Calculated properties

At the r2SCAN+U level, Ni2MgCuBa2F14 (P-1, No. 2) shows a net magnetic moment of 0.05 μB per atom.

At the r2SCAN+rVV10 level, NiNb2Te5 (Cmcm, No. 63) shows a states at Fermi level with spin-orbit coupling of 0.27 per eV per atom.

According to r²SCAN, ScNiRh4Ga2 (P4/mmm) (remark: metallic, and in good metals electrons carry most of the heat) has a bulk over shear modulus of 2.31, a longitudinal sound speed of 5.65 km/s, a transverse sound speed of 2.96 km/s, a mean sound speed of 3.31 km/s, a Debye temperature of 411 K and a minimum lattice thermal conductivity of 1.1 W/(m K).

According to r2SCAN+U, ZnNiP2O7 (P-1) has an electrons per atom (filled shells, Zn 3d) of 10, a band centre from the valence band top (filled shells, Zn 3d) of -4.44 eV, an electrons per atom (filled shells, Ni 3d) of 8.2, a band centre from the valence band top (filled shells, Ni 3d) of -2.19 eV, an electrons per atom (filled shells, P 3p) of 1.1 and a band centre from the valence band top (filled shells, P 3p) of -5.69 eV.

According to r²SCAN, Cd3B2O6 (P-1, No. 2) has an elastic constant (C44) of 30.0 GPa, an elastic constant (C55) of 38.9 GPa, an elastic constant (C66) of 33.7 GPa, an elastic constant (C14) of -2.2 GPa, an elastic constant (C15) of -9.2 GPa and an elastic constant (C16) of -12.7 GPa.

According to r²SCAN, RhPt2ZnO6 (Cmmm, No. 65) has a volume of 11.1 Å³ per atom.

According to r2SCAN+rVV10, La6SbAs3S2 (C2/m) has a band centre from the Fermi level (filled shells, S 3p) of -4.30 eV.

At the r²SCAN level, In2IrCe (Cmcm, No. 63) shows an electrons per atom (filled shells, In 5s) of 1.1, a band centre from the Fermi level (filled shells, In 5s) of -6.18 eV, an electrons per atom (filled shells, In 5p) of 2.0 and a band centre from the Fermi level (filled shells, In 5p) of -3.07 eV.

According to r²SCAN, Pd12PtCu6 (R-3) has a mean Bader charge (Pd) of -0.11 e, a mean Bader charge (Pt) of -0.24 e and a mean Bader charge (Cu) of 0.26 e.

According to r2SCAN + SOC, AlBiO3 (R-3, No. 148) has a valence spin splitting of 0.00 meV, a valence spin splitting coefficient α of 0.00 eV Å, a conduction spin splitting of 0.00 meV and a conduction spin splitting coefficient α of 0.00 eV Å.

According to r²SCAN, PuPoO4 (I41/amd, No. 141) has a hole mass (in the ab plane) of 3.2 m_e.

At the r²SCAN level, AuCuCaSr (Amm2, No. 38) shows a plasma frequency of 4.25 eV, a rms Fermi velocity of 5.53 ×10⁵ m/s, a resistivity times mean free path of 16.9 ×10⁻¹⁶ Ω m², a lowest plasma frequency of 3.55 eV, a highest plasma frequency of 5.04 eV and a resistivity times mean free path along best axis of 13.1 ×10⁻¹⁶ Ω m².